DFT results

At the mBEEF level, Rb2PdF3Cl [#38] (remark: doubtful) shows a CBM effective mass of 2.02 m0. At the DFT-PBEsol level, KGaGe [#194] (remark: doubtful: the gap is so narrow that the bands may be inverted) shows a CBM effective mass of 0.32 m0. At the HISS+SOC level, Rh2ZnB2 [#139] shows a near-Fermi-level density of states (DOS, window half-width ≈ 0.2 eV) of 0.153 states/eV per atom. At the DFT-PBEsol level, MgSc2Ir [#123] shows a (ρλ)_c of 12.20 10⁻¹⁶ Ω m². According to PBEsol+DMFT, Sr2MnSnO6 [#87] has a maximum long-time d-shell magnetic moment in the paramagnetic phase of 2.972 Bohr magnetons and a largest equal-time local magnetic moment of any d shell of 3.169 Bohr magnetons. According to DFT-HSE06, InGa2Al3As6 [#156] has a calculated band gap of 1.36 eV. According to DFT-HSE06, Ni2Cl5F3 [Cm] (remark: not the ground state; doubtful) has a ΔHf of -0.98 eV atom⁻¹. At the DFT (LDA) level, HfSn3Zr4C2 [Fmmm] (remark: doubtful: it includes the strain energy of another functional's geometry) shows a ΔHf of 0.07 eV atom⁻¹. At the DFT-PBEsol level, VGaF3 [#221] (remark: doubtful: the result may have an error that comes from the set-up or the analysis) shows a maximum local spin moment of 2.238 Bohr magnetons. According to DFT-HSE06, V6Mo3TiCr2 [#71] has a calculated band gap of 0.00 eV. According to DFT-r2SCAN, RbLiMgS2 [#119] has an average volume per atom of 23.3 Å³ per atom. At the DFT-PBEsol level, Ba2FeAg [#160] shows a net spin moment of 0.00 μB per atom.